## HfC in Fm3̄m, Li diffusion by exchange with a vacancy, Hf-site substitutional–vacancy pair, vacancy also on the Hf site
r2SCAN meta-GGA results
Q_Bader(Li), lowest-energy state: 0.86 e
μ(Li) in the lowest-energy state: 0 μB
defect-induced volume change upon relaxation, lowest-energy state: -3.8 Å3
shortest Li–C interatomic distance in the most stable configuration: 2.22 angstrom

## Cu2O in Pn-3m, vacancy of O next to interstitial H, charge -1, C2v symmetry, local vibrational mode: the 2nd highest of 2
PBEsol at r2SCAN's lattice results
ω_harm (72-site cell, 1 k-point): 1055 cm^-1

## amorphous Ga-Zn-O with Ga:Zn = 1:1, O atom (bonded to 2 Ga and 1 Zn; 3.62 Å from the defect) at an O vacancy holding two H (charge +2; as one H on metal and a hydroxyl; the missing O was bonded to 2 Ga and 1 Zn; nearest metals Zn at 1.7 Å, Ga at 1.8 Å, Ga at 3.0 Å, Ga at 3.1 Å and Ga at 3.6 Å)
r2SCAN meta-GGA results
remark: not checked against measurements; a learned potential made the glass; includes a lasting rearrangement of the glass; without the cell's charged background, about 0.2 eV higher per unit of positive charge; with the core hole its sign may differ
O 1s binding energy shift in the initial-state approximation, relative to the O mean in the pristine film: 0.23 eV
change in the atom's initial-state O 1s binding energy on introducing the defect: 0.01 eV

## HfB₂ in P6/mmm, Sc diffusion by exchange with a vacancy, Hf sublattice, paired with V_Hf, rich limits at the elemental references or the onset of spontaneous vacancy formation, other compounds not considered
r2SCAN meta-GGA results
remark: this method missed its lab check; may not be converged with the cell's size; diffusion in real samples may be far faster
Ea for diffusion, equilibrium cv, Hf-rich: 11.31 eV
Ea for diffusion, equilibrium cv, B-rich: 8.10 eV

## monoclinic As2Se3 in P21/c, interstitial Co
r2SCAN+rVV10 results
remark: this charge state isn't settled
net atomic charge of Co from Bader analysis, defect charge state +2: 0.65 e

## α-cristobalite SiO₂(101) with 4.9 × 10¹⁴ Cl atoms/cm², one impact of a neutral 25 eV Ar atom, 0° incidence (along the normal), aimed 0.1 Å from the top Si atom, passing an Cl 1.9 Å above the top at 0.79 Å and an Si at the top at 0.10 Å, slab temperature 0 K, depths from the uppermost host atom, positive into the slab
r2SCAN molecular dynamics results
remark: one trajectory, not a mean
depth of the impinging particle after 40.1 fs of simulation time: -2.51 angstrom
depth of the impinging particle after 51 fs of simulation time: -2.23 angstrom
depth of the impinging particle after 74.7 fs of simulation time: -1.79 angstrom
depth of the impinging particle after 131 fs of simulation time: -1.81 angstrom
depth of the impinging particle after 242 fs of simulation time: -3.57 angstrom
depth of the impinging particle after 315.5 fs of simulation time: -4.78 angstrom

## monoclinic ZrO2 in P21/c, interstitial C, net spin 0 μB at charge +2 and 1 μB at charge +1
DD-r2SCAN results
remark: one charge is never the lowest (negative U)
ΔQ (+2/+1): 2.20 amu^½ Å
maximum atomic displacement between charge states +2 and +1: 0.17 angstrom

## amorphous InGaZnO_x (In/Ga/Zn molar ratio 2/1/1), O atom (bonded to 2 In, 1 Ga and 1 Zn; 2.80 Å from the defect) at an O vacancy with one H 2.2 Å away (charge -1; as H on metal; the missing O was bonded to 1 In and 2 Ga; the metals nearest to the vacant site are Ga at 1.0 Å, Ga at 1.8 Å, In at 2.7 Å, In at 3.0 Å and Zn at 3.4 Å)
r2SCAN meta-GGA results
remark: not checked against measurements; a learned potential made the glass; metals trap two of the electrons, and in HSE06 such forms are almost never as stable as charge +1; without the cell's charged background, about 0.2 eV higher per unit of positive charge; with the core hole its sign may differ
O 1s binding energy shift in the initial-state approximation, relative to the O mean in the pristine film: -0.18 eV
change in the atom's initial-state O 1s binding energy on introducing the defect: -0.01 eV

## surface step Si₃H₈* + F* → SiH₃SiH₂SiH₂* + HF* on the Si-terminated (112) surface of tetragonal MoSi₂ with 14.5 pre-adsorbed F per nm², cell cross-section 1.24 nm^2
harmonic transition-state theory on r2SCAN+rVV10//rev-vdW-DF2 results
remark: the same calculation in rev-vdW-DF2 missed its lab check on clean surfaces' barriers; the surface itself rearranges; the layer rearranges into a lower form than its reference; the layer has a lower arrangement that the search missed; the barrier may be far too high, as the path may not begin at the reactant's lowest pose; the layer rearranges into a higher form than its reference, and a lower one may exist; may include a further rebuilding of the surface
log10 of the forward rate constant in s⁻¹ at 200 °C, per site at unit coverages: -26.2
log10 of the forward rate constant in s⁻¹ at 300 °C, per site at unit coverages: -19.5
log10 of the forward rate constant in s⁻¹ at 400 °C, per site at unit coverages: -14.8

## GaN(10-10), with one F on each top Ga and one H on each top N, etch step *GaF + *NH + HF(g) + HF(g) → *GaF-F + *NH-H + HF(g) (HF splitting its H-F bond over GaF and NH, with a second HF as the proton's relay), 0.99 nm² cell
rev-vdW-DF2//r2SCAN+rVV10 results
remark: not checked against measurements; a better way to the gas may need less; a higher saddle may lie on the way; a lower path may exist; the saddle covers only a later part of the step
overall energy barrier (largest increase from any state to a subsequent one, including desorption): 2.36 eV

## reaction NiCp(NO)* → Ni(cyclo[CCHCHCHCH])(NO)* + H* on Ni/Si-terminated NiSi(111) precovered with 2.6 N(CH3)2 per nm², cell cross-section 1.16 nm^2
rev-vdW-DF2 results
remark: the layer rearranges into a higher form than its reference, and a lower one may exist; a lower path may have been missed
dTS(C-H), breaking bond: 1.64 angstrom
magnitude of the imaginary frequency at the transition state in the rigid-slab approximation: 891 cm^-1
net QTAIM charge on the adsorbate in the transition state: -2.84 e
zero-point energy correction to the forward activation energy: -0.24 eV

## 5-layer stack of H-MoTe2 in AbA BcB CaC BcB CaC stacking, anion positions in capital letters, lowest atomic plane first
r2SCAN+rVV10 results
remark: not checked against measurements
atom-averaged electrostatic potential of layer 2 minus that of layer 1 (counting from the bottom): -45.4 mV
Δne transferred upwards from layer 1 to layer 2: 1.45 ×10¹² cm⁻²
atom-averaged electrostatic potential of layer 3 minus that of layer 2 (counting from the bottom): -50.5 mV
Δne transferred upwards from layer 2 to layer 3: 1.58 ×10¹² cm⁻²
atom-averaged electrostatic potential of layer 4 minus that of layer 3 (counting from the bottom): 47.9 mV
Δne transferred upwards from layer 3 to layer 4: -1.58 ×10¹² cm⁻²

## perovskite GdScO3, (110) film at +2% biaxial strain, space group Pnma, pseudocubic axes a ≤ b
DFT (PBEsol) results
remark: not checked against measurements
a-axis lattice constant: 3.920 angstrom
length of lattice vector b: 3.920 angstrom
c: 4.018 angstrom
V/f.u.: 61.66 Å3
avg. ∠M–X–M (X = anion linking MX₆ octahedra): 141.0 degrees
max(abs(α − 90°), abs(β − 90°), abs(γ − 90°)): 2.9 degrees

## W–N bond cleavage in WO₂(OH)-NHWO₂OH (a cluster model of an oxidized tungsten nitride surface) by HCl in aqueous solution, 3 additional explicit water molecules, 1 M preassociated etchant, incoming ligand binds to the metal first
ωB97M-V/SMD//B3LYP-D4 results
remark: this method missed its lab check; includes the metal's uptake of water; the metal may hold too few waters; forms with a further bridge, which can be much lower, were left out
free energy of the pre-reaction complex with respect to the isolated reactants at 25 °C: -50.3 kJ/mol
relative Gibbs energy of TS1 (W-Cl formation, 25 °C, separated reactants taken as zero): -30.1 kJ/mol
free energy at 25 °C of the intermediate with the bond unbroken and a new non-aqua ligand on the metal centre, relative to the isolated reactants: -61.8 kJ/mol
relative free energy of TS2 at 25 °C (W-N cleavage, separated reactants taken as zero): -32.4 kJ/mol
ΔGPC relative to isolated reactants (T = 25 °C): -104.7 kJ/mol

## the reaction SiICH2CHCH2* → SiCH2CHCH2* + I* on Co/Si-terminated CoSi2(110)
harmonic transition-state theory on rev-vdW-DF2 results
remark: this method missed its lab check on barriers; the surface itself rearranges
log10 k_fwd (s⁻¹) at 200 °C: 7.3
log10 k_fwd (s⁻¹) at 300 °C: 8.2
log10 k_fwd (s⁻¹) at 400 °C: 8.8

## substitutional Sn (on Ti) at the (113) twin interface in Strukturbericht C54 TiSi₂, 1.4 at./nm² of solute, a < b < c
LAK + Landauer transport results
remark: the same calculation in r2SCAN missed its lab check on pure metals' clean boundaries; may not be converged
solute-induced increase in specific grain boundary resistance: 0.41 fΩ m²
ASR (area-specific resistance): 2.07 fΩ m²
electron reflection coefficient R (mean): 55.6 %
Landauer conductance per unit area: 0.2687 ×10¹⁵ S/m²

## the reaction CH3OH* → CH2OH* + H* on Rh(111) precovered with 1.9 acac per nm², 1.57 nm² cell, acac: acetylacetonate
RPBE//rev-vdW-DF2 results
remark: the barrier may be too high, as the path starts above the reactants' lowest state; the clean surface's cell may differ in width
ΔΔE_TS (covered − clean, each vs. gas phase): -0.12 eV

## wurtzite ZnO in P6₃mc, F_O-V_Zn, total magnetic moment 2 μB for q = +1 and 1 μB for q = 0
r2SCAN meta-GGA results
remark: one charge would lose its carrier to a band; depends on the cell's size
ΔQ (+1/0): 0.75 amu^½ Å
maximum atomic displacement between charge states +1 and 0: 0.05 angstrom

## hexagonal La₂O₃ in P3̄m1, Fe_La center, total magnetization (μB): 6 for q = +3, 7 for q = +2, metastable minimum for q = +3
DD-r2SCAN + one-dimensional multiphonon theory with HSE06 coupling results
remark: the same atoms are lower as another defect; may be a broken-symmetry spin state; the host also self-traps holes; such values missed their lab check badly, and real capture can be far faster
hole capture cross section by direct multiphonon emission at 300 K for the defect in charge state +2: 3.2e-18 cm²

## Ta in Im3̄m, Hf diffusion by exchange with a vacancy, Ta-site substitutional–vacancy pair, vacancy also on the Ta site
r2SCAN meta-GGA results
remark: not checked against measurements
migration barrier in all three dimensions: 0.79 eV
E_saddle,max (solute hops) − E_min (solute–vacancy pair): 0.56 eV
Eb(solute–vacancy), with Eb > 0 for attraction: 0.43 eV

## gaseous SiH2(CO), name: carbonyldihydridosilicon
binary-encounter-Bethe (BEB) theory on Hartree-Fock orbitals with an ωB97M-V threshold results
remark: this method missed its lab check
peak total electron-impact ionisation cross-section: 6.87 Å²

## amorphous InGaZnO_x (In/Ga/Zn molar ratio 1/4/1), Ga atom (with a share of the trapped electrons; neighbours O at 1.92 and 2.04 Å; nearest metal Zn at 2.68 Å; 2.22 Å from the defect) at an O vacancy holding one H (charge -1; as H on metal; the missing O was bonded to 1 In, 2 Ga and 1 Zn; nearest metals Zn at 2.1 Å, In at 2.2 Å, Ga at 2.2 Å, Ga at 2.8 Å and Zn at 3.1 Å)
r2SCAN meta-GGA results
remark: such values missed their lab check; a learned potential made the glass; it may ionize in a larger cell; metals trap two of the electrons, and in HSE06 such forms are almost never as stable as charge +1; the sign means little, as η is near 1
NQCC C_Q for Ga-71: 33.3 MHz
EFG asymmetry parameter η: 0.92

## Ir monomer at a close-packed step on Ni(100)
RPBE results
remark: the same calculation in r2SCAN+rVV10 missed its lab check on metal adatoms; the adatom is metastable, as it's lower once it enters or rearranges the surface
adatom adsorption energy at the lower step edge, referenced to the isolated atom (negative if bound): -5.653 eV

## the reaction Ir(CH2CHCH2)(CO)3* → Ir(CO)3* + CH2CHCH2* on Ir(111) precovered with 7.4 O per nm², 1.61 nm² cell
harmonic transition-state theory on optB88-vdW//rev-vdW-DF2 results
remark: the same calculation in rev-vdW-DF2 missed its lab check on clean surfaces' barriers; a ligand is bound by another atom than usual; an adsorbed state may be short-lived; the barrier may be far too high, as the path may not begin at the reactant's lowest pose; a lower path, on which other bonds change too, may exist; may be too fast, as any rise to the separated fragments isn't counted
log10 k_fwd (s⁻¹) at 200 °C: -5.5
log10 k_fwd (s⁻¹) at 300 °C: -2.4
log10 k_fwd (s⁻¹) at 400 °C: -0.2